{"compound": "VPt", "space_group": "P4/mmm", "system": "(101) surface, 15.4 Å film", "method": "PET-OMAD-S (machine-learned potential)", "surface energy γ [J/m²]": 2.33}
{"compound": "YAuCuSi₂(100)", "space_group": "I4̄m2", "system": "10.1 Å slab", "method": "r2SCAN+SOC", "remark": "doubtful: it includes the strain energy of another functional's geometry", "surface energy γ [J/m²]": 1.51}
{"compound": "InGa₃N₂As₂(112̄0)", "space_group": "P3m1", "system": "7.2 Å slab", "method": "TM", "remark": "doubtful: it includes the strain energy of another functional's geometry", "surface energy γ [J/m²]": 0.06}
{"compound": "PtGaSi(101)", "space_group": "P4/nmm", "system": "10.1 Å slab", "method": "r2SCAN+rVV10", "remark": "doubtful: it includes the strain energy of another functional's geometry", "surface energy γ [J/m²]": 1.22}
{"compound": "InGa₄P₅(112̄0)", "space_group": "R3m", "system": "5.9 Å slab", "method": "GGA-PBEsol", "surface energy γ [J/m²]": 0.85}
{"compound": "InAlTe₃(001)", "space_group": "P2₁/c", "system": "11.1 Å slab", "method": "GGA-PBEsol", "surface energy γ [J/m²]": 0.36}
{"compound": "Sr₃MnN₃(0001)", "space_group": "P6₃/m", "system": "5.2 Å slab", "method": "GGA-PBEsol", "surface energy γ [J/m²]": 0.63}
{"compound": "TiNbC2", "space_group": "P4/mmm", "system": "(110) surface, 6.6 Å film", "method": "GGA-PBEsol", "surface energy γ [J/m²]": 1.70}
{"compound": "BaMgF₄(010)", "space_group": "Cmc2₁", "system": "21.9 Å slab", "method": "r2SCAN+SOC", "remark": "doubtful: it includes the strain energy of another functional's geometry", "surface energy γ [J/m²]": 0.37}
{"compound": "Pt₃Pd(101̄0)", "space_group": "P6₃/mmc", "system": "9.4 Å slab", "method": "EAM (force field)", "remark": "doubtful: this method may have relaxed the cell to another structure than the given one", "surface energy γ [J/m²]": 2.01}
{"compound": "In₂SeS(110)", "space_group": "Pmn2₁", "system": "3.8 Å slab", "method": "HSE12", "remark": "doubtful: it includes the strain energy of another functional's geometry", "surface energy γ [J/m²]": 0.26}
{"compound": "BaTeS₃(001)", "space_group": "Pnma", "system": "22.0 Å slab", "method": "SG4", "remark": "doubtful: it includes the strain energy of another functional's geometry", "surface energy γ [J/m²]": 0.23}